Computed values

formula & space group & case & theory & result \\
\hline
TiZr₂MgC₂N₂ & R-3m, no. 166 & dilute solid solution of copper & r2SCAN & dilute heat of solution of Cu 2.43 eV; Cu solution enthalpy at saturation 2.57 eV; relaxation volume of the Cu solute 9.5 Å³; ΔH_sol(saturation) − ΔH_sol(elemental reference) 0.14 eV \\
(201) Au₇Cu₁₁Si₂ surface & C2/m, no. 12 & - & r2SCAN & surface energy per unit area 1.3 J m⁻² \\
K2MgBr4 & I4/mmm & - & r²SCAN+rVV10 & calculated energy gap 4.5 eV \\
Ga₂Mo₂C & P6₃/mmc, no. 194 & - & r2SCAN & V/N 14 Å³ per atom \\